polar orthorhombic (Pca21) ZrO2 with Ti on 6.25% of the cation sites, (001) film at 0% biaxial strain, one quasi-random Zr30Ti2O64 cell | LDA (remark: not checked against measurements) | a: 5.201 Å | unit-cell edge b: 4.995 Å | lattice constant c: 5.014 Å
Sr2TiO4 in the Ruddlesden-Popper structure, (001) film at +3% biaxial strain, space group Aea2, the ideal Ruddlesden-Popper cell's axes a ≤ b | PBEsol (remark: not checked against measurements; functionals give different space groups) | lattice constant a: 3.988 Å | cell parameter along the b axis: 3.988 Å | lattice parameter c: 12.234 Å | Vf.u.: 97.29 Å³ | average bond angle at anions shared by neighboring octahedra: 174.9 deg
La-substituted wurtzite Ga0.75Sc0.25N (12.5% cation-site substitution), stress-free, one quasi-random Ga30Sc12La6N48 cell | PBEsol (remark: not checked against measurements) | a: 3.381 Å | lattice constant c: 5.260 Å
wurtzite Al0.75Sc0.25N with Zn on 8.33% of the cation sites and O on 8.33% of the anion sites, stress-free, one quasi-random Al32Sc12Zn4N44O4 cell | r2SCAN (remark: not checked against measurements) | a: 3.231 Å | lattice constant c: 5.031 Å
wurtzite Al0.75Sc0.25N carrying Ca on the cation sublattice at 4.17% site occupancy and O on the anion sublattice at 4.17% site occupancy, stress-free, one quasi-random Al34Sc12Ca2N46O2 cell | r²SCAN+rVV10 (remark: not checked against measurements) | a: 3.247 Å | lattice constant c: 5.010 Å
anatase (TiO2)_8 containing 1 substitutional Sn at Ti positions, (101) film at 0% biaxial strain, space group P-42m, the ideal anatase cell's axes | r²SCAN+rVV10 (remark: not checked against measurements) | lattice constant a: 3.792 Å | cell parameter along the b axis: 3.792 Å | lattice parameter c: 9.702 Å | Vf.u.: 34.88 Å³
TiO2 (anatase, 8 f.u.) with Ti partially replaced by 1 Sc and 1 Ta, lowest arrangement found, stress-free, space group P-42m, the ideal anatase cell's axes a ≤ b | PBEsol (remark: not checked against measurements) | lattice constant a: 3.806 Å | cell parameter along the b axis: 3.806 Å | lattice parameter c: 9.730 Å | Vf.u.: 35.24 Å³
Gd-doped polar orthorhombic ZrO2 (Pca2₁) with Gd on 6.25% of cation sites and charge-compensating vacancies on 1.56% of O sites, (111) film at +2% biaxial strain, one quasi-random Zr30Gd2O63 cell | LDA (remark: not checked against measurements) | a: 5.247 Å | unit-cell edge b: 5.084 Å | lattice constant c: 5.109 Å